Calculated properties

compound, case, theory, remark, lower bound on log10(r_uptake on W(110) / r_uptake on Si3N4) at 150 °C, lower bound on log10(r_uptake on W(110) / r_uptake on Si3N4) at 250 °C, lower bound on log10(r_uptake on W(110) / r_uptake on Si3N4) at 350 °C, "upper bound on log10 of the uptake-rate ratio, W(110) to Si3N4, at 150 °C", "upper bound on log10 of the uptake-rate ratio, W(110) to Si3N4, at 250 °C", "upper bound on log10 of the uptake-rate ratio, W(110) to Si3N4, at 350 °C"
bare W(110) versus amorphous Si3N4 with surface densities of 4.3 nm⁻² NH2 and 4.3 nm⁻² NH, "initial uptake of HfCl4 after the inhibitor CF3COOH (100 Pa; a full layer wherever it stays), precursor gas at 10 Pa", transition-state theory on rev-vdW-DF2//r2SCAN+rVV10 (no better than guessing on published processes), "this method missed its lab check on sticking probabilities; first steps on ideal surfaces, not a film's selectivity; one patch of a glass that a learned potential made; the limits are for a further step that takes 1 s or no time; the slab has a lower form; this approach missed its lab check on selectivity; uptake on Si3N4 is rough; uptake on W(110) is rough", 10.1, 5.9, 3.0, 13.2, 11.8, 10.8